{"formula": "RbNi(CO3)2", "sg": "C2/c", "xc": "r²SCAN+U", "electronic density of states at the Fermi level N(E_F) [per eV per atom]": 0.46}
{"formula": "Sc2W3O12", "sg": "P2/c", "xc": "r²SCAN + spin-orbit coupling", "spin-orbit-induced spin splitting in the valence band [meV]": 0.00, "valence-band spin-splitting coefficient α [eV Å]": 0.00, "conduction band spin-splitting energy [meV]": 0.00, "spin-splitting parameter α of the conduction band [eV Å]": 0.00}